{"formula": "PdNi2Si2", "sg": "I4/mmm", "case": "at 6 GPa", "xc": "hybrid DFT (HSE06)", "computed bandgap energy [eV]": 0.00}
{"formula": "Hf2N2Se", "sg": "P63/mmc", "case": "+0.8% biaxial strain in the (0001) plane", "xc": "DFT (LDA)", "computed bandgap energy [eV]": 0.47}
{"formula": "LaYSbBi", "sg": "R3m", "xc": "HISS+SOC", "computed bandgap energy [eV]": 0.00}
{"formula": "CdO", "sg": "Fm-3m", "xc": "revTPSS", "computed bandgap energy [eV]": 0.00, "experiment": "optical gap 2.3 eV (undoped)"}
{"formula": "Ga2 Mn2 Se5", "sg": "P-3m1, trigonal", "xc": "rVV10+SOC", "remark": "not the ground state", "computed bandgap energy [eV]": 0.00}
{"formula": "Nb3SeS", "sg": "Cmcm", "xc": "DFT (r2SCAN)", "computed bandgap energy [eV]": 0.00}
{"formula": "MoPdNi2Ge2", "sg": "P4mm", "case": "+5.4% shear strain between [110] and [001]", "xc": "hybrid DFT (HSE06)", "computed bandgap energy [eV]": 0.00}
{"formula": "C1 Lu4 S1 Se1", "sg": "Imma, orthorhombic", "case": "at the lattice parameters of Y4CSeS", "xc": "DFT (r2SCAN)", "computed bandgap energy [eV]": 0.00}